Calculations on CdGaSbS (space group Pmn2₁) (temperature: 300, bands: hse06, carriers: holes, doping: 19) with AMSET without the carriers' screening of phonons (r2SCAN's bands fitted to HSE06's, with spin-orbit coupling) yield a μ_h (AMSET, 300 K) of 236 cm²/Vs, a μ_h (AMSET, 300 K, second-best axis) of 101 cm²/Vs, a fraction of hole scattering due to polar phonons in the pure crystal at 300 K of 87 %, an inverse hole lifetime due to polar phonons in the impurity-free crystal at 300 K of 26.8 per ps, a hole drift mobility μ computed using AMSET at a carrier density of 10¹⁹ cm⁻³ and 300 K of 124 cm²/Vs and an electrical conductivity σ computed with AMSET for 10¹⁹ cm⁻³ hole doping at 300 K of 199 S/cm.